MnUCl6 (P-31c) was studied in r2SCAN+U+rVV10 shifted to the HSE06 gap, where its ordinary refractive index at 589 nm equals 1.83 and its refractive index along the c axis at 589 nm equals 1.77.
BaCrSbO6 (P312) was studied in r2SCAN+U, where its electron DOS mass mde equals 16 m₀, its conduction band effective density of states Nc at 300 K equals 1.6e+21 cm⁻³, its E(next same-spin CB) − E(lowest CB) equals 0.00 eV, its effective mass (holes) equals 6.5 m₀, its hole DOS mass mdh equals 5.1 m₀ and its effective DOS Nv (T = 300 K) equals 2.9e+20 cm⁻³.